Calculated properties

Q: What does PBEsol on HSE06 geometries give for B on Si's site next to interstitial Mn in diamond cubic Si (Fd-3m) (charge 0, spin 2, about Cs symmetry, nucleus: Si with 4 Si at 2.35 to 2.36 Å, 4.8 Å from the atom with the most spin, mean of 2 alike)?
A: The N↑ − N↓ in the atom's Voronoi cell is 0.027 electrons.

Q: What does r2SCAN on HSE06 geometries give for Li on Hf's site in monoclinic HfO2 (P21/c) (charge -2, spin 1/2, about C1 symmetry, nucleus: Hf with 7 O at 2.04 to 2.26 Å, 4.76 Å from the atom with the most spin) (remark: this charge is never the stable one)?
A: The N↑ − N↓ in the atom's Voronoi cell is 0.001 electrons.

Task: estimate the r2SCAN on HSE06 geometries result for a carbon self-interstitial in 4H-SiC (P6<sub>3</sub>mc, hexagonal) (4H polytype, charge 0, spin 1, about Cs symmetry, nucleus: Si with 4 C at 1.78 to 1.88 Å, 1.78 Å from the atom with the most spin, mean of 2 alike).
Answer: N↑ − N↓ in the atom's Voronoi cell 0.046 electrons

Q: What does DD-PBE0 on HSE06 geometries give for Hf on Si's site in beta-Si3N4 (P63/m) (charge -1, spin 1/2, about Cs symmetry, nucleus: Si with 4 N at 1.67 to 1.74 Å, 3.24 Å from the atom with the most spin)?
A: The N↑ − N↓ in the atom's Voronoi cell is 0.003 electrons.

Q: What does HSE give for a defect pair of an oxygen self-interstitial and an oxygen self-interstitial in α-quartz SiO<sub>2</sub> (charge +1, spin 1/2, about C2 symmetry, nucleus: Si with 4 O at 1.59 to 1.64 Å, 2.83 Å from the atom with the most spin, mean of 2 alike)?
A: The N↑ − N↓ in the atom's Voronoi cell is 0.000 electrons.